Computed values

| Formula | System | Method | Remark | Result |
|---|---|---|---|---|
| the gas-phase reaction AlMe(NH2)2 → Al(NH2)2 + Me | - | a collision-limit estimate on ωB97M(2)//PBE0-D3(BJ) | not checked against measurements | log₁₀ of the upper-bound high-pressure-limit rate coefficient in s⁻¹ at 200 °C -21.5; log₁₀ of the upper-bound high-pressure-limit rate coefficient in s⁻¹ at 300 °C -14.6; log₁₀ of the upper-bound high-pressure-limit rate coefficient in s⁻¹ at 400 °C -9.7 |
| H2O adsorbed on GaN(0001), with H on three in four of the top Ga atoms | molecular adsorption, coverage 0.95 nm⁻² | r²SCAN+rVV10 | not checked against measurements; the slab has an unscreened polarization field | adsorption energy, defined as E(adsorbate/surface) − E(surface) − E(free adsorbate) -1.41 eV |